CH3C(O)2CHC(CH)O/Rh(100) adsorption system / optB88-vdW//rev-vdW-DF2 (remark: the same calculation in rev-vdW-DF2 missed its lab check) / formation energy (against CH4(g), H2O(g) and H2(g)): 5.20 eV
amorphous oxide with a metal composition of In:Ga:Zn = 10:1:1, O atom (bonded to 2 In and 1 Ga; 3.47 Å from the defect) at interstitial H (charge -1; as a hydroxyl; nearest metals Ga at 2.5 Å, In at 2.7 Å, In at 2.9 Å, In at 2.9 Å and In at 2.9 Å) / LAK on r2SCAN geometries (remark: such values missed their lab check; a learned potential made the glass; metals trap two of the electrons, and in HSE06 such forms are almost never as stable as charge +1) / quadrupole coupling C_Q of ¹⁷O: 3.48 MHz